Sn2CSi (space group P3m1, No. 156), uniaxially strained by -1.2% along [0001] | DFT (PBE) | mean transverse strain: 0.286 %
MnFe2Ni (space group P4/mmm, No. 123), uniaxially strained by -2% along [001] | DFT-LDA (remark: doubtful) | mean transverse strain: 0.660 %
TaNbCN (space group P3m1, No. 156), uniaxially strained by -1.5% along [0001] | DFT (PBEsol) | mean transverse strain: 0.756 %
ordered CdS0.4Se0.4Te0.2 (space group I-4m2, No. 119), uniaxially strained by -3% along [001] | DFT (PBEsol) | mean transverse strain: 1.239 %
Ti3VO8 (space group P-4m2, No. 115), uniaxially strained by -0.8% along [001] | DFT (PBE) | mean transverse strain: 0.224 %
BiSb5Te6 (space group P3m1, No. 156), uniaxially strained by +0.5% along [11-20] | PBE+D3(BJ) | mean transverse strain: -0.176 %
Li2TaVO6 (space group R3, No. 146), uniaxially strained by +1% along [0001] | DFT (PBE) | mean transverse strain: -0.217 %
ScGe2SbSe5 (space group P3m1, No. 156), uniaxially strained by -3% along [1-100] | rev-vdW-DF2 | mean transverse strain: 0.822 %